DFT results

[HSE06+D3(BJ)] InGa4Al3Se8 in P3m1, Si substituting for Al (site 1 of 3), 1 in 12: calculated HOMO-LUMO energy gap ΔEHL = 0.000 eV
[GGA-PBEsol] UAs in Fm-3m: cell length a = 5.687 Å [experiment: a = 5.779 Å (NaCl type)]